[DFT-PBE] Hf3Fe2IrSb3 (space group Imm2): mass density = 11.17 g/cm^3, E_compound − E_competing phases = -58 meV/atom, cohesive energy per atom = 5.48 eV/atom, density of states at the Fermi level = 0.74 per eV per atom
[a calculation of the electrons' pair interaction (RPA screening on LDA's bands, with Morel-Anderson retardation)] CaCo2B2 (space group I4/mmm, no. 139): renormalised Coulomb pseudopotential (phonon energy 25 meV) = 0.04
[r2SCAN+rVV10] Pb2O3 (space group Pmn21): magnetization M = 0.00 μ_B/atom
[r2SCAN+rVV10] PtRuF6 (space group R-3, no. 148): maximum local moment m_max = 1.13 Bohr magnetons, net magnetization = 0.00 T, FM stabilisation energy against the most favourable competing order = -86 meV per magnetic atom